Calculated properties

TiSi2(021) (Cmcm)/orthorhombic YAlO3(001) by r2SCAN+rVV10 with HSE06 band edges (remark: this method failed a lab check: a barrier's change between two metals on one substrate) → Schottky barrier to the conduction band 3.27 eV, Schottky barrier to the valence band 4.09 eV
BiOBr monolayer supported on Nb2CS2 by r2SCAN+rVV10 with HSE06 band edges (remark: this method failed a lab check: a barrier's change between two contacts, against spectra) → Schottky barrier to the conduction band 0.832 eV, Schottky barrier to the valence band 2.28 eV
face-centered cubic Pb(100)/monoclinic AlNbO4(20-1), lattice match 2 by r2SCAN+rVV10 with HSE06 band edges (remark: this method failed a lab check: a barrier's change between two metals on one substrate) → Schottky barrier to the conduction band 2.29 eV, Schottky barrier to the valence band 2.83 eV
3C-Ag(110)/orthorhombic CaZrO3(001), lattice match 2 by r2SCAN+rVV10 with HSE06 band edges (remark: this method failed a lab check: a barrier's change between two metals on one substrate) → Schottky barrier to the conduction band 2.28 eV, Schottky barrier to the valence band 3.35 eV
tetragonal TiAl(001)/orthorhombic Ba3P4(100), lattice match 3 by r2SCAN+rVV10 with HSE06 band edges (remark: this method failed a lab check: a barrier's change between two metals on one substrate) → Schottky barrier to the conduction band 0.585 eV, Schottky barrier to the valence band 0.486 eV
Pm-3m VRh3(110) on Ia-3 Y2O3(110) by r2SCAN+rVV10 with HSE06 band edges (remark: this method failed a lab check: a barrier's change between two metals on one substrate) → Schottky barrier to the conduction band 1.67 eV, Schottky barrier to the valence band 4.01 eV
AlAs(001) contacted by EuSi2 by r2SCAN with HSE06 band edges (remark: this method failed a lab check: a barrier's change between two contacts on one III–V crystal; this method failed a lab check: a barrier's change between two nitrides or other such compounds on Si or Ge) → Schottky barrier to the conduction band 1.04 eV, Schottky barrier to the valence band 0.950 eV
face-centered cubic Au(100)/tetragonal AgAlSe2(101), lattice match 4 by r2SCAN+rVV10 with HSE06 band edges (remark: this method failed a lab check: a barrier's change between two metals on one substrate) → Schottky barrier to the conduction band 1.08 eV, Schottky barrier to the valence band 1.23 eV
hexagonal PtSn(10-10)/2H delafossite AgAlO2(10-10) by r2SCAN+rVV10 with HSE06 band edges (remark: this method failed a lab check: a barrier's change between two metals on one substrate) → Schottky barrier to the conduction band 0.489 eV, Schottky barrier to the valence band 2.39 eV
hexagonal La(0001)/SiO2(101) (P41212) by r2SCAN+rVV10 with HSE06 band edges (remark: this method failed a lab check: a barrier's change between two metals on one substrate) → Schottky barrier to the conduction band 1.90 eV, Schottky barrier to the valence band 5.66 eV
fluorite-structured SrF2(111) covered by Al(001) by r2SCAN+rVV10 with HSE06 band edges → Schottky barrier to the conduction band 2.87 eV
Pm-3m LaPd3(110) on R3m BaTiO3(11-20) by r2SCAN+rVV10 with HSE06 band edges (remark: this method failed a lab check: a barrier's change between two metals on one substrate) → Schottky barrier to the conduction band 0.268 eV, Schottky barrier to the valence band 3.40 eV
Nb5Si3 on Ge(111) by r2SCAN with HSE06 band edges → Schottky barrier to the conduction band 0.606 eV, Schottky barrier to the valence band 0.0469 eV
B1 HoAs(100)/tetragonal InGaP2(001) [zincblende (100)], lattice match 4 by r2SCAN+rVV10 with HSE06 band edges (remark: this method failed a lab check: a barrier's change between two metals on one substrate; 4f levels left out) → Schottky barrier to the conduction band 1.10 eV, Schottky barrier to the valence band 0.682 eV
I41/amd Mo2N(001) on R-3m GaGeTe(0001) by r2SCAN+rVV10 with HSE06 band edges (remark: this method failed a lab check: a barrier's change between two metals on one substrate) → Schottky barrier to the conduction band 0.388 eV, Schottky barrier to the valence band 0.416 eV
Pmmn Ag3Sn(001) on I4/mmm Ca4Sb2O(001) by r2SCAN+rVV10 with HSE06 band edges (remark: this method failed a lab check: a barrier's change between two metals on one substrate) → Schottky barrier to the conduction band 0.741 eV, Schottky barrier to the valence band 0.624 eV
rhombohedral trifluoride-structured AlF3(01−12) covered by Ta(110) by r2SCAN+rVV10 with HSE06 band edges → Schottky barrier to the conduction band 3.05 eV
Cmcm Pd3S(001) on P-3m1 Ge2Sb2Te5(0001) by r2SCAN+rVV10 with HSE06 band edges (remark: this method failed a lab check: a barrier's change between two metals on one substrate) → Schottky barrier to the conduction band 0.237 eV, Schottky barrier to the valence band 0.0963 eV
C11b TaNi2(001)/B1 MgO(100) by r2SCAN+rVV10 with HSE06 band edges (remark: this method failed a lab check: a barrier's change between two metals on one substrate) → Schottky barrier to the conduction band 3.20 eV, Schottky barrier to the valence band 3.49 eV
Ga2AsSb(110) contacted by Tm by r2SCAN with HSE06 band edges (remark: this method failed a lab check: a barrier's change between two contacts on one III–V crystal; this method failed a lab check: a barrier's change between two nitrides or other such compounds on Si or Ge; 4f levels left out) → Schottky barrier to the conduction band 0.0625 eV, Schottky barrier to the valence band 0.349 eV
tetragonal FePt(100)/cubic La2Hf2O7(110) by r2SCAN+rVV10 with HSE06 band edges (remark: this method failed a lab check: a barrier's change between two metals on one substrate) → Schottky barrier to the conduction band 1.66 eV, Schottky barrier to the valence band 4.25 eV
orthorhombic CuSe2(010)/layered LiNbO2(0001) by r2SCAN+rVV10 with HSE06 band edges (remark: this method failed a lab check: a barrier's change between two metals on one substrate) → Schottky barrier to the conduction band 2.22 eV, Schottky barrier to the valence band 0.136 eV
cubic YSe(100)/α-Zn2SiO4(11-20) by r2SCAN+rVV10 with HSE06 band edges (remark: this method failed a lab check: a barrier's change between two metals on one substrate) → Schottky barrier to the conduction band 0.575 eV, Schottky barrier to the valence band 4.28 eV
BAs(001) contacted by Pd by r2SCAN with HSE06 band edges (remark: this method failed a lab check: a barrier's change between two contacts on one III–V crystal; this method failed a lab check: a barrier's change between two nitrides or other such compounds on Si or Ge) → Schottky barrier to the conduction band 1.43 eV, Schottky barrier to the valence band 0.332 eV